At the strained cells' stresses (r2SCAN+rVV10) level, 1T-stannic sulfide (temperature: 600, bands: hse06, carriers: holes, doping: 19) shows a longitudinal modulus used as AMSET input of 66 GPa.
At the HSE06, of the electrons alone, at long wavelengths level, Li2Zr12O25 (P1) shows a birefringence magnitude of 0.163 and an optical index n of 1.849.
According to r2SCAN meta-GGA, Ba3NiO5 (I4/mcm) has a mass density of 5.97 g/cm³, a signed distance to the hull of all other phases (positive above) of 73 meV atom⁻¹, a crystal binding energy relative to isolated atoms of 5.02 eV per atom and a density of states at the Fermi level of 0.38 per eV per atom.
At the r2SCAN+U level, monoclinic copper monoxide (remark: without scattering by spins) shows a κ$_{ph}$,a (300 K, r2SCAN+U BTE) of 67.54 W m⁻¹ K⁻¹, a lattice thermal conductivity along the b axis at 300 K (BTE, r2SCAN+U) of 44.58 W m⁻¹ K⁻¹, a lattice thermal conductivity along the c axis at 300 K (BTE, r2SCAN+U) of 34.21 W m⁻¹ K⁻¹, a phonon thermal conductivity κ$_{ph}$ in the direction where it is highest, from the Boltzmann equation with r2SCAN+U at 300 K of 68.95 W m⁻¹ K⁻¹ and an average lattice thermal conductivity of the isotopically pure crystal at 300 K (BTE, r2SCAN+U) of 49.79 W m⁻¹ K⁻¹. When it is measured, the thermal conductivity is 13.5 W/(m K) (298 K).
According to r2SCAN meta-GGA, TiGe (No. 62) has a Fermi velocity (RMS average) of 3.53 10⁵ m/s, an ω$_{p}$,a of 1.98 eV, an ω$_{p}$,b of 2.01 eV and a plasma energy along the c direction of 2.06 eV.
According to r2SCAN meta-GGA, SnSb$_{4}$O$_{12}$(100) (No. 60) has an ionization potential (IP) of 8.39 eV.
According to HSE06 hybrid DFT, ordered Cd$_{0.25}$Zn$_{0.75}$O (No. 156) has an average volume per atom of 12.9 Å³/atom.
According to r2SCAN meta-GGA, Rb2Ba(CO3)2 (R-3m) has a formation energy of -2.12 eV per atom.
At the r2SCAN meta-GGA level, Nb4CoGe (P4/mcc) shows a net magnetization of 0.00 μ_B/atom.
According to r2SCAN+U, Ni$_{34}$Tc$_{3}$O$_{40}$ (No. 139) (remark: without scattering by spins) has an average lattice thermal conductivity of the isotopically pure crystal at 300 K (BTE, r2SCAN+U) of 15.74 W m⁻¹ K⁻¹.
According to r2SCAN+U, Mn$_{3}$Fe$_{4}$V$_{6}$O$_{24}$ (No. 2) has an average volume per atom of 12.7 Å³/atom.
At the r2SCAN meta-GGA level, the (331) surface of Hf2MnIr (Fm-3m) (no spin) shows a workfunction of 3.96 eV.